Computed values

Task: estimate the PET-OMAD-S (machine-learned potential) result for YSc3In2N6 (Amm2) (remark: without LO-TO splitting).
Answer: highest zone-center phonon frequency 589 cm⁻¹

Task: estimate the PET-OMat-S (machine-learned potential) result for Mg2NbN3 (Cmce) (remark: without LO-TO splitting).
Answer: highest zone-center phonon frequency 912 cm⁻¹